Within r2SCAN meta-GGA, a (10-12) slab of Ca2RaO3 (No. 164) is found to have an ionization potential (IP) of 3.55 eV. Within r2SCAN meta-GGA, a (010) slab of Nb2Ca2O7 (No. 63) is found to have an ionization potential (IP) of 5.93 eV. A (130) slab of MnBaS2 (No. 62) was studied in r2SCAN+rVV10, where its ionization potential (IP) equals 3.98 eV. Within r2SCAN+rVV10, a (201) slab of In5CsS8 (No. 12) is found to have an ionization potential (IP) of 5.36 eV. A (001) slab of GeSi2O6 (No. 5) was studied in r2SCAN meta-GGA, where its ionization potential (IP) equals 8.85 eV. Within r2SCAN+rVV10, a (100) slab of InCuSiTe4 (No. 82) is found to have an ionization potential (IP) of 5.21 eV. A (110) slab of CuBF5 (No. 15) was studied in r2SCAN meta-GGA, where its ionization potential (IP) equals 8.80 eV. Within r2SCAN meta-GGA, a (110) slab of InMg2CuSe4 (No. 31) is found to have an ionization potential (IP) of 5.32 eV.